Calculated properties

interstitial O at the (113) twin boundary in C54 TiSi2, 1.4 solute atoms per nm², with a the shortest axis and c the longest
functional: RPBE
remark: not checked against measurements
segregation energy from the same sort of site in bulk TiSi2 (negative if bound) (most stable site): -1.96 eV